When Mo1 S6 W2 (space group #8) is calculated with DFT-PBE, the calculated Eg (direct) is 1.319 eV.